{"formula": "VPtGa", "sg": "I4mm", "case": "neutral platinum-site vacancy (v_Pt), 27-atom supercell, elemental reference states", "xc": "DFT-PBEsol", "formation energy E_f [eV]": 2.1}
{"formula": "In6AlP5Sb2", "sg": "R3m", "case": "sulfur at the phosphorus position (S_P) (site 2 of 5), 5% S doping", "xc": "DFT (r2SCAN)", "calculated ε(lowest unoccupied) − ε(highest occupied) [eV]": 0.000}
{"formula": "Th3P4-type La3Se4", "case": "phosphorus at the selenium position (P_Se), 6.25% P doping", "xc": "r2SCAN+D4", "mean density of states in a window of roughly ±0.4 eV centred on EF [states/eV per atom]": 0.638}
{"formula": "Ti3Ru2Sn3", "sg": "P-62m", "case": "neutral ruthenium-on-titanium antisite (Ru_Ti), 24-atom supercell, elemental reference states", "xc": "r2SCAN+SOC", "formation energy E_f [eV]": 1.8}
{"formula": "Ge3Bi2S6", "sg": "Cm", "xc": "rVV10", "mean density of states in a window of roughly ±0.4 eV centred on EF [states/eV per atom]": 0.216}
{"formula": "Zr3Pd12In", "sg": "P4/mmm", "case": "cadmium at the palladium position (Cd_Pd) (site 3 of 5), 1-in-24 replacement", "xc": "vdW-DF2", "remark": "doubtful: the average over energy may be far from the value at the Fermi level itself, and can even change the other way", "mean density of states in a window of roughly ±0.4 eV centred on EF [states/eV per atom]": 0.455}
{"formula": "Ba3Mg2Al7", "sg": "R-3m", "case": "silicon at the aluminum position (Si_Al) (6-fold site), 1-in-28 replacement", "xc": "DFT-PBEsol", "remark": "doubtful", "substitutional energy [eV]": -0.1}
{"formula": "ThTlTe2Br", "sg": "P21/m", "case": "(110) surface, 8.0 Å thick layer", "xc": "DFT-PBEsol", "valence band maximum below the vacuum level [eV]": 5.6}
{"formula": "SnHg3S4", "sg": "I-42m", "case": "indium at the tin position (In_Sn), 1-in-4 replacement", "xc": "DFT (r2SCAN)", "substitutional energy [eV]": -0.8}
{"formula": "GaAl3As4", "sg": "Cm", "measured": "Ga0.25Al0.75As (alloy, F-43m): band gap 2.0 eV (300 K, indirect, Schottky barrier photoresponse)", "xc": "DFT (r2SCAN)", "calculated widest DOS gap near the Fermi level EF [eV]": 1.774, "calculated ε(lowest unoccupied) − ε(highest occupied) [eV]": 1.774}
{"formula": "Mg3La3PdAu2", "sg": "P-62m", "xc": "DFT-PBEsol", "remark": "without LO-TO splitting", "ω_max(Γ) [1/cm]": 253}
{"formula": "HfZr2Ti3Sn3", "sg": "Amm2", "xc": "hybrid DFT (HSE06)", "mean density of states in a window of roughly ±0.4 eV centred on EF [states/eV per atom]": 0.487}